Computed values

| Crystal | System | Theory | Remark | Saddle-point distance R(Sn···N) of the bond formed in the reaction [angstrom] | Saddle-point distance R(H···O) of the bond formed in the reaction [angstrom] | Saddle-point distance R(H···N) of the bond formed in the reaction [angstrom] | TS bond length of the scissile N-H bond [angstrom] | TS bond length of the scissile O-H bond [angstrom] | TS bond length of the scissile Sn-N bond [angstrom] |
|---|---|---|---|---|---|---|---|---|---|
| (101)-oriented alpha-cristobalite SiO2 with a silanol number of 4.9 OH/nm2 (all single silanols) | reaction O-Sn(iPr)(NMe2)2* + NH3 → O-Sn(iPr)(NH2)(NMe2)* + HNMe2 (co-reactant's ligand exchange; following O-H* + Sn(iPr)(NMe2)3 → O-Sn(iPr)(NMe2)2* + HNMe2; the grafted Sn is bonded to one O of the surface), slab area 1.63 nm² per cell | r2SCAN+rVV10 | the saddle covers only part of the step | 2.13 | 1.23 | 1.04 | 1.25 | 1.79 | 2.57 |